Calculated properties

Q: What does hybrid DFT (HSE06) give for WSi2C3 (010) (space group #44) (4.8 Å film)?
A: The calculated bandgap is 0.0 eV.

Q: What does DFT (LDA) give for Sc2TiMnSi2 (space group P-4m2)?
A: The calculated bandgap is 0.0 eV.

Q: What does HISS give for the (110) surface of Ta5Mo (space group P4/mmm) (6.9 Å film)?
A: The calculated bandgap is 0.0 eV.

Task: estimate the hybrid DFT (HSE06) result for the (0001) surface of Mg3BN3 (space group P63/m) (4.5 Å film).
Answer: calculated bandgap 3.0 eV

Task: estimate the hybrid DFT (HSE06) result for MgS2 (001) (space group #205) (15.2 Å film).
Answer: calculated bandgap 3.5 eV

Q: What does hybrid DFT (HSE06) give for ScRh6Ga5 (010) (space group #65) (6.4 Å film)?
A: The calculated bandgap is 0.0 eV.

Task: estimate the HSE12s result for RbLiCl2 (space group P4/nmm).
Answer: calculated bandgap 6.2 eV

Q: What does DFT (PBEsol) give for FeCo4Al3 (110) (space group #123) (6.0 Å film)?
A: The calculated bandgap is 0.0 eV.